Calculated properties

formula & space group & method & remark & heat of formation [eV per atom] \\
\hline
LaPdSi & I4$_{1}$md & PBEsol & - & -0.95 \\
Al$_{3}$BP$_{3}$As & Pmm2 & PET-OMat-S (machine-learned potential) & - & -0.38 \\
BaGeN$_{2}$ & P4/nmm & SevenNet-0 (machine-learned potential) & - & -0.32 \\
MgRhNiIn & F$\bar{4}$3m & r2SCAN & - & -0.38 \\
Ga2AsSb & P4/nmm & r2SCAN & - & 0.05 \\
Ba$_{3}$Mg$_{2}$ & P$\bar{3}$m1 & PBEsol & - & 0.04 \\
TaWS4 & P-6m2 & r²SCAN+rVV10 & doubtful: it includes the strain energy of another functional's geometry & -1.10 \\
La2NiPdMn2Ge4 & C222 & PBEsol & - & -0.63 \\
YPd$_{5}$Ga & P4/mmm & PBEsol & - & -0.70 \\
Ag2B2Te3Se & C2 & TPSS & - & 0.17 \\
K$_{2}$Cu$_{2}$SeTe & P$\bar{6}$m2 & r2SCAN & - & -0.74 \\
Au$_{2}$In$_{2}$Sb & P$\bar{3}$m1 & r²SCAN+rVV10 & - & -0.11 \\
Ba$_{2}$Zn$_{2}$Al & Immm & MS2 & doubtful: it includes the strain energy of another functional's geometry & -0.17 \\
MgZn4Te4Se & I-4 & PBEsol & - & -0.52 \\
ordered Si$_{1.5}$Ge$_{1.5}$N$_{4}$ & R$\bar{3}$m & PBEsol & - & -0.55 \\
LaNiGe & P4/nmm & r²SCAN+rVV10 & - & -0.72 \\